Computed values

Al2AsP in #115 | PBE0 (remark: doubtful: it includes the strain energy of another functional's geometry) | energy of mixing from AlAs and AlP in the F-43m structure 8.590 meV/atom
Al4As3P in P-43m | rev-vdW-DF2 | energy of mixing from AlAs and AlP in the F-43m structure 6.163 meV/atom